Simulation summary

Co3NiGeSi3 [R3], Cu_Ge center, site fraction 1/4 / optB86b-vdW (remark: doubtful: it includes the strain energy of another functional's geometry) / ΔE_sub -0.21 eV
Sc2Ge2Te5 [P-3m1], Al_Ge center, site fraction 1/8 / rVV10 / ΔE_sub -0.05 eV
CsICl2 [R-3m], S_I center, site fraction 1/8 / DFT-PBEsol / ΔE_sub 1.88 eV
intermetallic ZnAl [R-3m], In_Al center, site fraction 1/16 / PET-OMat-S (machine-learned potential) / ΔE_sub 0.59 eV
In3PSb2 [P3m1], Sn_In center (next to 4 Sb), site fraction 1/12 / PET-OMAD-S (machine-learned potential) / ΔE_sub 0.22 eV
Hf7TiC4N4 [Pmm2], Mo_Hf center (site 5 of 5), site fraction 1/14 / PET-OMat-S (machine-learned potential) / ΔE_sub 2.85 eV
HgZnSTe [R3m], Al substituting for Hg, 1 in 7 / DFT-r2SCAN (remark: doubtful) / ΔE_sub -1.22 eV
W2GeSi3 [Cmmm], substitutional vanadium impurity at the W site (next to 10 Si), site fraction 1/8 / DFT-r2SCAN / ΔE_sub -0.42 eV